Computed values

[HISS] BrCs2I3Sn (Immm), (100) face, 5.8 Å thick film: conduction band minimum below the vacuum level = 2.81 eV
[DFT-LDA] Ag2CdGeSe2Te2 (Fmm2), (110) face, 6.1 Å thick film: conduction band minimum below the vacuum level = 4.41 eV